DFT results

KPaS3 [R-3, No. 148] by r2SCAN+rVV10 → VB1–VB2 splitting 0.35 eV
CuPtWO6 [Pc, No. 7] by r²SCAN → cohesive energy with SOC 5.09 eV/atom